Simulation summary

NaRbBi2S4 (C2, no. 5) was studied in DFT (r2SCAN), where its ΔH_f equals -0.84 eV per atom. LiZnAsO4 (I-4) was studied in MS-PBEl, where its ΔH_f equals -1.54 eV per atom. ScAgCd2 (Fm-3m, no. 225) (+0.8% equibiaxial strain in (111)) was studied in HSEsol (remark: without LO-TO splitting), where its highest phonon wavenumber at q = 0 (without LO–TO splitting) equals 219 cm-1. Within DFT (r2SCAN), LaCoAl5 (P4/mmm) (at 4.5 GPa) (remark: without LO-TO splitting) is found to have a highest phonon wavenumber at q = 0 (without LO–TO splitting) of 400 cm-1.